At the HSEsol level, the point defect Pb_Ga (4-fold site) in AsGa2In4N5 (#1) (1 of 4 replaced) shows a density of states within about 0.4 eV of the Fermi level of 0.036 states/eV per atom.

At the r2SCAN level, Pb3Se4Zn (#221) shows a density of states within about 0.4 eV of the Fermi level of 0.177 states/eV per atom.

At the rVV10 level, the point defect Sn_Sb (site 2 of 2) in AuSb4Te7 (#164) (1 of 12 replaced) shows a density of states within about 0.4 eV of the Fermi level of 0.456 states/eV per atom.

According to SOGGA, Mo2NbW3 (#123) has a density of states within about 0.4 eV of the Fermi level of 0.478 states/eV per atom.

According to r²SCAN+SOC, Bi substituting for Si in Pt5PbSi (P4/mmm) (1 in 4) has a density of states within about 0.4 eV of the Fermi level of 0.256 states/eV per atom.

According to HISS, Re substituting for Ti in NiAs-type TiSe (P63/mmc) (1 in 18) has a density of states within about 0.4 eV of the Fermi level of 0.399 states/eV per atom.

At the LDA level, Y6In2NO (Fm-3m) shows a density of states within about 0.4 eV of the Fermi level of 0.487 states/eV per atom.

At the PBEsol level, CHfW (#157) shows a density of states within about 0.4 eV of the Fermi level of 0.469 states/eV per atom.